First-principles data

DFT (r2SCAN) predicts that orthorhombic IrRh₂Fe₃Pd₂ in Fmmm has a density of states within about 0.2 eV of the Fermi level of 0.589 states/eV per atom, a spin polarisation near the Fermi level of 0.71 % and a largest spin moment on one atom of 3.220 μB.
DFT-PBEsol predicts that KInC2O6 in R-3 has a volume of 13.2 Å³ per atom.